Formula; Symmetry; Case; Method; Result
dysprosium copper silicide (DyCuSi); P63/mmc; (0001) facet; r²SCAN; work function 2.1 eV
Zr5Al2SiN; C2/m; -; GGA-PBEsol; "phonon-limited electrical resistivity at 300 K in the lowest-resistivity direction 109.56 micro-ohm cm; ρ_max/ρ_min over crystal directions 2.38; resistivity due to phonon scattering at 77 K, calculated with Ziman's formula 31.15 micro-ohm cm; phonon-limited temperature coefficient of resistivity α (300 K) 0.358 % per K; τ_Drude(300 K) 5.1 fs; unscreened plasma energy ħω_p calculated with the PBEsol functional 2.38 eV"